Q: What does hybrid DFT (HSE06) give for the (100) facet of Ba2YO3F (P4/nmm) (d_slab = 6.5 Å)?
A: The computed direct gap Eg,dir is 3.385 eV.

Q: What does r2SCAN+D3(BJ) give for Hf2PtSe3Te3 (Cm)?
A: The computed direct gap Eg,dir is 0.594 eV.

Q: What does DFT (LDA) give for the (11-20) facet of Ga3Al2N3P2 (R3m) (d_slab = 6.8 Å)?
A: The computed direct gap Eg,dir is 0.935 eV.

Q: What does DFT (r2SCAN) give for Ga3BN3P (P3m1)?
A: The computed direct gap Eg,dir is 0.695 eV.